First-principles data

Experiment gives bulk MgO (rocksalt, Fm-3m) a band gap of 7.5 eV (approximate value). According to HSEsol, the (110) facet of cubic magnesia (MgO) in Fm-3m (slab thickness = 9.0 Å) has a calculated smallest direct gap of 3.435 eV.
At the revTPSS level, Cs4Te5Se in Cm shows a hole mass (harmonic mean over directions) of 1.978 m_e.